DFT results

rMS-RPBEl gives Nb2Pt [I4/mcm] (remark: doubtful: it includes the strain energy of another functional's geometry) a ΔHf of -0.47 eV/atom.
EAM (force field) gives AgTi4 [I4/mmm] a lowest optical phonon frequency at Γ (imaginary shown as negative) of 82.57 cm^-1.
vdW-DF2 gives ZnCdSSe [Cm] a ΔHf of -0.75 eV/atom.
r2SCAN meta-GGA predicts that rock-salt SnP [Fm-3m] has an elastic stiffness constant C44 of 37.26 GPa, a Poisson's ratio (Voigt–Reuss–Hill average) of 0.256, a speed of sound (longitudinal, polycrystalline) of 4.994 km/s, a shear sound speed (polycrystalline) of 2.862 km/s and a Debye temperature from elastic constants of 341.0 K.